DFT results

BaMgIn3 (I4mm, #107) | DFT (r2SCAN) (remark: doubtful) | bare c-axis plasma frequency ωp,c 2.501 eV